Formula, System, Functional, Remark, Dissociation energy at 0 K [eV]
dissociation of RhHCl₂⁻ into RhHCl⁻ and Cl in the gas phase, -, ωB97M-V//ωB97X-D3(BJ), not checked against measurements, 4.22
dissociation of SnH(SiH₃)⁻ into Sn(SiH₃)⁻ and H in the gas phase, -, ωB97M-V//ωB97X-D3(BJ), not checked against measurements, 2.62
dissociation of MoCl₂(CO)₃⁻ into MoCl(CO)₃⁻ and Cl in the gas phase, -, ωB97M-V//ωB97X-D3(BJ), not checked against measurements, 3.01
gas-phase dissociation ZnEtF⁺ → ZnEt⁺ + F, -, ωB97M-V//ωB97X-D3(BJ), not checked against measurements, 2.66
gas-phase dissociation SiF3(OiPr)⁻ → SiF3 + OiPr⁻, -, ωB97M-V//ωB97X-D3(BJ), not checked against measurements; the ion is at best metastable; a dipole-bound anion wouldn't show in this basis, 3.05
gas-phase dissociation GeMe3(vinyl)⁺ → GeMe2(vinyl)⁺ + CH3, -, ωB97M-V//ωB97X-D3(BJ), not checked against measurements, 0.63
gas-phase elimination of an atomic hydrogen anion from CH₂CHO⁻ to leave CHCHO, parent molecule: vinoxy radical, ωB97M-V//ωB97X-D3(BJ), "not checked against measurements; a species has a lower, rearranged form", 5.71
Al(SiH₃)₂⁻(g) → Al(SiH₃)⁻(g) + SiH₃(g), -, ωB97M-V//ωB97X-D3(BJ), not checked against measurements, 2.90